Computed values

According to rev-vdW-DF2, NiCp(NO) adsorbed on Al/Ni-terminated NiAl(110) precovered with 12.8 Al per nm² (surface cell area 0.94 nm²) (remark: the surface itself rearranges) has a nearest surface Al distance from adsorbate Ni of 2.40 Å, a nearest surface Al distance from adsorbate C of 2.13 Å, a nearest surface Al distance from adsorbate N of 1.96 Å, a nearest surface Al distance from adsorbate O of 1.78 Å, a length of the longest C-C bond within the adsorbed species of 1.47 Å and a Ni-C bond length of the adsorbed species of 2.30 Å.